With DFT-PBEsol, we obtain for the close-packed B-type step (triangular microfacet) on the (111) surface of nickel disilicide (NiSi₂) (fluorite structure, unreconstructed, terrace ending in a whole Si-Ni-Si layer, one layer high, from the vicinal (110) surface with terraces 4.4 Å wide, second lowest-energy edge termination in PBEsol at midway chemical potentials, whose least coordinated atom is Ni with 4 neighbours, with 1 fewer Si atom per period than the crystal and its terraces would have) (remark: the same calculation in r2SCAN+rVV10 missed its lab check) a step formation energy per period at chemical potentials midway between the elemental limits of 1345 meV, a ledge energy per unit length at the centre of the chemical potential window set by the pure elements of 352.8 meV/Å, a step formation energy per period in the Ni-rich limit (μ_Ni of pure Ni) of 1007 meV and a step formation energy per period in the Si-rich limit (μ_Si of pure Si) of 1683 meV. With r2SCAN+rVV10 on rescaled PBEsol geometries, we obtain for the close-packed ledge of type A, with a fourfold microfacet, on (111)-oriented surfaces of silver (Ag) [Fm3̄m] (vicinal model: unreconstructed (557), single-height steps, terrace width = 14.1 Å) (remark: this method missed its lab check; not converged with the slab's thickness or the k-mesh) a ledge formation energy per edge repeat unit of 262 meV and an E_step per unit length of 90.7 meV/Å. With RPBE on rescaled PBEsol geometries, we obtain for the step along [011] on the (100) surface of TiN [Fm-3m] (unreconstructed, one layer high, from the vicinal (5 -1 1) surface with terraces 7.4 Å wide, lowest-energy edge termination in PBEsol at midway chemical potentials, whose least coordinated atom is N with 3 neighbours, with 0.5 more N atoms per period than the crystal and its terraces would have) (remark: the same calculation in r2SCAN+rVV10 missed its lab check) a step formation energy per period at chemical potentials midway between the elemental limits of 899 meV, a ledge energy per unit length at the centre of the chemical potential window set by the pure elements of 296.9 meV/Å, a step formation energy per period in the Ti-rich limit (μ_Ti of pure Ti) of 1666 meV and a step formation energy per period in the N-rich limit (μ_N of pure N) of 132 meV. With LDA on rescaled PBEsol geometries, we obtain for the step along [011] on the Al-terminated (100) surface of nickel monoaluminide (NiAl) [Pm3̄m] (unreconstructed, one layer high, from the vicinal (3 -1 1) surface with terraces 6.1 Å wide, third lowest-energy edge termination in PBEsol at midway chemical potentials, whose least coordinated atom is Al with 4 neighbours, with 1 more Al atom per period than the crystal and its terraces would have) (remark: the same calculation in r2SCAN+rVV10 missed its lab check) a step formation energy per period at chemical potentials midway between the elemental limits of 1331 meV, a ledge energy per unit length at the centre of the chemical potential window set by the pure elements of 331.7 meV/Å, a step formation energy per period in the Ni-rich limit (μ_Ni of pure Ni) of 2041 meV and a step formation energy per period in the Al-rich limit (μ_Al of pure Al) of 621 meV. With r2SCAN+rVV10 on rescaled PBEsol geometries, we obtain for the close-packed B-type step (triangular microfacet) on the (111) surface of rhodium (Rh) [Fm3̄m] (vicinal model: unreconstructed (553), single-height steps, terrace width = 10.0 Å) (remark: this method missed its lab check; run without spin, though a magnetic state lies lower) a ledge formation energy per edge repeat unit of 512 meV and an E_step per unit length of 190.9 meV/Å. With r2SCAN+rVV10 on rescaled PBEsol geometries, we obtain for the step along [3-31] on the (110) surface of WSi2 (C11b structure, unreconstructed, one layer high, from the vicinal (3 2 -3) surface with terraces 5.7 Å wide) (remark: this method missed its lab check) a ledge formation energy per edge repeat unit of 1170 meV and an E_step per unit length of 149.1 meV/Å. With RPBE on rescaled PBEsol geometries, we obtain for the [112̄]-oriented open step edge on the (111) face of cobalt disilicide (CoSi₂) (C1 (fluorite) structure, non-reconstructed stepped (153) surface, whole Si-Co-Si sandwich outermost, one-layer steps between 5.6 Å terraces, energetically most favourable edge in PBEsol halfway between the chemical potential limits, edge coordination down to 5 at Si, surplus of 1 Si per step period over crystal and terraces) (remark: the same calculation in r2SCAN+rVV10 missed its lab check) a step formation energy per period at chemical potentials midway between the elemental limits of 1265 meV, a ledge energy per unit length at the centre of the chemical potential window set by the pure elements of 191.8 meV/Å, a step formation energy per period in the Co-rich limit (μ_Co of pure Co) of 1583 meV and a step formation energy per period in the Si-rich limit (μ_Si of pure Si) of 947 meV. Calculations on the surface step with line direction [11̄1] on the (110) plane of molybdenum (Mo) [Im3̄m] (vicinal model: unreconstructed (5 4 1̄), single-height steps, terrace width = 11.5 Å) with RPBE on rescaled PBEsol geometries (remark: the same calculation in r2SCAN+rVV10 missed its lab check) yield a ledge formation energy per edge repeat unit of 388 meV and an E_step per unit length of 141.3 meV/Å. Calculations on the alternating A- and B-type close-packed steps on the (0001) surface of ruthenium (Ru) [P6₃/mmc] (vicinal (011̄6), 7.0 Å terraces, step height 1 ML, no reconstruction, avg. of 2 alternating steps) with RPBE on rescaled PBEsol geometries (remark: the same calculation in r2SCAN+rVV10 missed its lab check) yield a ledge formation energy per edge repeat unit of 514 meV and an E_step per unit length of 188.5 meV/Å. Calculations on the surface step with line direction [11̄0] on the (110) plane of copper (Cu) [Fm3̄m] (vicinal model: unreconstructed (3 3 1̄), single-height steps, terrace width = 5.3 Å) with LDA on rescaled PBEsol geometries (remark: the same calculation in r2SCAN+rVV10 missed its lab check) yield a ledge formation energy per edge repeat unit of 14 meV and an E_step per unit length of 5.7 meV/Å. With DFT-PBEsol, we obtain for the surface step with line direction [11̄0] on the (110) plane of ruthenium aluminide (RuAl) [Pm3̄m] (single-height unreconstructed steps separated by 8.9 Å terraces on (3 3 1̄), edge termination ranked second in stability by PBEsol at the centre of the chemical potential window, lowest coordination number 7 on Ru, 0.5 Al atoms missing per period with respect to bulk and terraces) (remark: the same calculation in r2SCAN+rVV10 missed its lab check) a step formation energy per period at chemical potentials midway between the elemental limits of 1612 meV, a ledge energy per unit length at the centre of the chemical potential window set by the pure elements of 382.9 meV/Å, a step formation energy per period in the Ru-rich limit (μ_Ru of pure Ru) of 1305 meV and a step formation energy per period in the Al-rich limit (μ_Al of pure Al) of 1919 meV. Calculations on the surface step with line direction [11̄1] on the (110) plane of tantalum (Ta) [Im3̄m] (vicinal model: unreconstructed (4 3 1̄), single-height steps, terrace width = 9.4 Å) with DFT-PBEsol (remark: the same calculation in r2SCAN+rVV10 missed its lab check) yield a ledge formation energy per edge repeat unit of 523 meV and an E_step per unit length of 183.9 meV/Å. Calculations on the surface step with line direction [011] on the (100) plane of aluminum (Al) [Fm3̄m] (vicinal model: unreconstructed (7 1̄ 1), single-height steps, terrace width = 9.9 Å) with DFT-PBEsol (remark: the same calculation in r2SCAN+rVV10 missed its lab check; not converged with the slab's thickness or the k-mesh) yield a ledge formation energy per edge repeat unit of 120 meV and an E_step per unit length of 42.2 meV/Å. With LDA on rescaled PBEsol geometries, we obtain for the surface step with line direction [11̄0] on the (110) plane of molybdenum disilicide (MoSi₂) (C11b structure, unreconstructed, one layer high, from the vicinal (2 2 -1) surface with terraces 15.6 Å wide, lowest-energy edge termination in PBEsol at midway chemical potentials, whose least coordinated atom is Si with 5 neighbours, with 1 more Si atom per period than the crystal and its terraces would have) (remark: the same calculation in r2SCAN+rVV10 missed its lab check) a step formation energy per period at chemical potentials midway between the elemental limits of 162 meV, a ledge energy per unit length at the centre of the chemical potential window set by the pure elements of 36.1 meV/Å, a step formation energy per period in the Mo-rich limit (μ_Mo of pure Mo) of 598 meV and a step formation energy per period in the Si-rich limit (μ_Si of pure Si) of -274 meV. With DFT-PBEsol, we obtain for the surface step with line direction [11̄1] on the (110) plane of tungsten (W) [Im3̄m] (vicinal model: unreconstructed (6 5 1̄), single-height steps, terrace width = 14.2 Å) (remark: the same calculation in r2SCAN+rVV10 missed its lab check) a ledge formation energy per edge repeat unit of 569 meV and an E_step per unit length of 208.2 meV/Å. Calculations on the B step (close-packed, with a triangular microfacet) on the (111) surface of Al3Sc (L12 structure, unreconstructed, one layer high, from the vicinal (332) surface with terraces 13.3 Å wide, second lowest-energy edge termination in PBEsol at midway chemical potentials, whose least coordinated atom is Sc with 7 neighbours, with 0.33 more Sc atoms per period than the crystal and its terraces would have) with LDA on rescaled PBEsol geometries (remark: the same calculation in r2SCAN+rVV10 missed its lab check) yield a step formation energy per period at chemical potentials midway between the elemental limits of 652 meV, a ledge energy per unit length at the centre of the chemical potential window set by the pure elements of 114.1 meV/Å, a step formation energy per period in the Al-rich limit (μ_Al of pure Al) of 984 meV and a step formation energy per period in the Sc-rich limit (μ_Sc of pure Sc) of 320 meV. Calculations on the close-packed ledge of type A, with a fourfold microfacet, on (111)-oriented surfaces of iridium (Ir) [Fm3̄m] (vicinal model: unreconstructed (335), single-height steps, terrace width = 8.6 Å) with DFT-PBEsol (remark: the same calculation in r2SCAN+rVV10 missed its lab check) yield a ledge formation energy per edge repeat unit of 719 meV and an E_step per unit length of 265.3 meV/Å. With r2SCAN+rVV10 on rescaled PBEsol geometries, we obtain for the alternating A- and B-type close-packed steps on the (0001) surface of titanium (Ti) [P6₃/mmc] (vicinal (011̄6), 7.5 Å terraces, step height 1 ML, no reconstruction, avg. of 2 alternating steps) (remark: this method missed its lab check; run without spin, though a magnetic state lies lower) a ledge formation energy per edge repeat unit of 241 meV and an E_step per unit length of 82.4 meV/Å. Calculations on the [11̄00]-oriented open step edge on the (0001) face of cobalt (Co) [P6₃/mmc] (vicinal (1 1 2̄ 10), 6.1 Å terraces, step height 1 ML, no reconstruction, avg. of 2 alternating steps) with DFT-PBEsol (remark: the same calculation in r2SCAN+rVV10 missed its lab check) yield a ledge formation energy per edge repeat unit of 912 meV and an E_step per unit length of 214.6 meV/Å.